Computed values

Compound & System & Method & Remark & Result \\
\hline
gaseous CH3NCH2 & 10 Pa in 100 Pa of N2 & unimolecular rate theory on PBE0-D3(BJ) & the same calculation in ωB97M-V missed its lab check on main-group rates; faster routes may be missing & log10 of an upper bound on the total one-step unimolecular decomposition rate in s⁻¹ (100 °C) -24.8; log10 of an upper bound on the total one-step unimolecular decomposition rate in s⁻¹ (200 °C) -16.3; log10 of an upper bound on the total one-step unimolecular decomposition rate in s⁻¹ (300 °C) -10.9; log10 of an upper bound on the total one-step unimolecular decomposition rate in s⁻¹ (400 °C) -7.1; temperature at which an upper bound on the total one-step unimolecular decomposition rate reaches 0.01 s⁻¹ 620 °C \\
gaseous Co(CO)4 & 10 Pa in 100 Pa N$_{2}$ & unimolecular rate theory on ωB97M-V//PBE0-D3(BJ) & this method missed its lab check on main-group rates; unsure, as CCSD(T) disagrees & log10 of an upper bound on the total one-step unimolecular decomposition rate in s⁻¹ (100 °C) 1.7; log10 of an upper bound on the total one-step unimolecular decomposition rate in s⁻¹ (200 °C) 3.9; log10 of an upper bound on the total one-step unimolecular decomposition rate in s⁻¹ (300 °C) 5.0; log10 of an upper bound on the total one-step unimolecular decomposition rate in s⁻¹ (400 °C) 5.7 \\
gaseous TaF3 & 10 Pa in 100 Pa N$_{2}$ & unimolecular rate theory on PBE0-D3(BJ) & the same calculation in ωB97M-V missed its lab check on main-group rates; the fastest channel needs a change of spin, so may be far slower; a ground state's spin is unsure & log10 of an upper bound on the total one-step unimolecular decomposition rate in s⁻¹ (100 °C) -69.0; log10 of an upper bound on the total one-step unimolecular decomposition rate in s⁻¹ (200 °C) -51.6; log10 of an upper bound on the total one-step unimolecular decomposition rate in s⁻¹ (300 °C) -40.3; log10 of an upper bound on the total one-step unimolecular decomposition rate in s⁻¹ (400 °C) -32.5 \\
gaseous NiCp(NO) & 10 Pa in 100 Pa of N2 & unimolecular rate theory on r²SCAN-D4//PBE0-D3(BJ) & the same calculation in ωB97M-V missed its lab check on main-group rates; the program warned about an electronic state & log10 of an upper bound on the total one-step unimolecular decomposition rate in s⁻¹ (100 °C) -33.4; log10 of an upper bound on the total one-step unimolecular decomposition rate in s⁻¹ (200 °C) -22.2; log10 of an upper bound on the total one-step unimolecular decomposition rate in s⁻¹ (300 °C) -14.9; log10 of an upper bound on the total one-step unimolecular decomposition rate in s⁻¹ (400 °C) -9.7; temperature at which an upper bound on the total one-step unimolecular decomposition rate reaches 0.01 s⁻¹ 640 °C \\
gaseous Al(hfac)(CH3)2 & 10 Pa in 100 Pa of N2, hfac: hexafluoroacetylacetonate & unimolecular rate theory on PBE0-D3(BJ) & the same calculation in ωB97M-V missed its lab check on main-group rates; faster routes may be missing & log10 of an upper bound on the total one-step unimolecular decomposition rate in s⁻¹ (100 °C) -16.5; log10 of an upper bound on the total one-step unimolecular decomposition rate in s⁻¹ (200 °C) -9.2; log10 of an upper bound on the total one-step unimolecular decomposition rate in s⁻¹ (300 °C) -4.4; log10 of an upper bound on the total one-step unimolecular decomposition rate in s⁻¹ (400 °C) -1.0; temperature at which an upper bound on the total one-step unimolecular decomposition rate reaches 0.01 s⁻¹ 370 °C \\
gaseous WOI2 & 10 Pa in 100 Pa N$_{2}$ & unimolecular rate theory on PBE0-D3(BJ) & the same calculation in ωB97M-V missed its lab check on main-group rates & log10 of an upper bound on the total one-step unimolecular decomposition rate in s⁻¹ (100 °C) -30.9; log10 of an upper bound on the total one-step unimolecular decomposition rate in s⁻¹ (200 °C) -21.8; log10 of an upper bound on the total one-step unimolecular decomposition rate in s⁻¹ (300 °C) -16.0; log10 of an upper bound on the total one-step unimolecular decomposition rate in s⁻¹ (400 °C) -11.9 \\
gaseous NiF2 & 10 Pa in 100 Pa N$_{2}$ & unimolecular rate theory on PBE0-D3(BJ) & the same calculation in ωB97M-V missed its lab check on main-group rates & log10 of an upper bound on the total one-step unimolecular decomposition rate in s⁻¹ (100 °C) -55.9; log10 of an upper bound on the total one-step unimolecular decomposition rate in s⁻¹ (200 °C) -41.8; log10 of an upper bound on the total one-step unimolecular decomposition rate in s⁻¹ (300 °C) -32.6; log10 of an upper bound on the total one-step unimolecular decomposition rate in s⁻¹ (400 °C) -26.2 \\
gaseous SiCl2 & 10 Pa in 100 Pa N$_{2}$ & unimolecular rate theory on r²SCAN-D4//PBE0-D3(BJ) & the same calculation in ωB97M-V missed its lab check on main-group rates & log10 of an upper bound on the total one-step unimolecular decomposition rate in s⁻¹ (100 °C) -50.0; log10 of an upper bound on the total one-step unimolecular decomposition rate in s⁻¹ (200 °C) -37.4; log10 of an upper bound on the total one-step unimolecular decomposition rate in s⁻¹ (300 °C) -29.2; log10 of an upper bound on the total one-step unimolecular decomposition rate in s⁻¹ (400 °C) -23.5 \\
gaseous RuI3 & 10 Pa in 100 Pa N$_{2}$ & unimolecular rate theory on r²SCAN-D4//PBE0-D3(BJ) & the same calculation in ωB97M-V missed its lab check on main-group rates; spin-orbit coupling is treated only roughly & log10 of an upper bound on the total one-step unimolecular decomposition rate in s⁻¹ (100 °C) -13.4; log10 of an upper bound on the total one-step unimolecular decomposition rate in s⁻¹ (200 °C) -8.2; log10 of an upper bound on the total one-step unimolecular decomposition rate in s⁻¹ (300 °C) -4.9; log10 of an upper bound on the total one-step unimolecular decomposition rate in s⁻¹ (400 °C) -2.6; temperature at which an upper bound on the total one-step unimolecular decomposition rate reaches 0.01 s⁻¹ 435 °C \\
gaseous cyclo[CH(SiH3)CHCHCHCH] & 10 Pa in 100 Pa N$_{2}$ & unimolecular rate theory on ωB97M-V//PBE0-D3(BJ) & this method missed its lab check on main-group rates; faster routes may be missing & log10 of an upper bound on the total one-step unimolecular decomposition rate in s⁻¹ (100 °C) -23.0; log10 of an upper bound on the total one-step unimolecular decomposition rate in s⁻¹ (200 °C) -14.2; log10 of an upper bound on the total one-step unimolecular decomposition rate in s⁻¹ (300 °C) -8.4; log10 of an upper bound on the total one-step unimolecular decomposition rate in s⁻¹ (400 °C) -4.4; temperature at which an upper bound on the total one-step unimolecular decomposition rate reaches 0.01 s⁻¹ 480 °C \\
gaseous Sc(Me-amd)3 & 10 Pa in 100 Pa of N2, Me-amd: N,N'-dimethylacetamidinate & unimolecular rate theory on PBE0-D3(BJ) & the same calculation in ωB97M-V missed its lab check on main-group rates & log10 of an upper bound on the total one-step unimolecular decomposition rate in s⁻¹ (100 °C) -19.4; log10 of an upper bound on the total one-step unimolecular decomposition rate in s⁻¹ (200 °C) -11.4; log10 of an upper bound on the total one-step unimolecular decomposition rate in s⁻¹ (300 °C) -6.2; log10 of an upper bound on the total one-step unimolecular decomposition rate in s⁻¹ (400 °C) -2.5; temperature at which an upper bound on the total one-step unimolecular decomposition rate reaches 0.01 s⁻¹ 420 °C \\